DFT results

Substitutional Se on the As site neighboring a H interstitial (Se_As–H_i) in cubic gallium monoarsenide (charge +1, spin 1/2, about C3v symmetry, nucleus: As with 4 Ga at 2.44 to 2.45 Å, 8.56 Å from the atom with the most spin, mean of 3 alike) was studied in DD-PBE0 on HSE06 geometries (remark: this charge is never the stable one; the isotropic part lacks core polarization), where its isotropic part of the ⁷⁵As hyperfine interaction equals 20.6 MHz and its axial hyperfine interaction parameter b for ⁷⁵As (where A∥ = a + 2b) equals 4.30 MHz.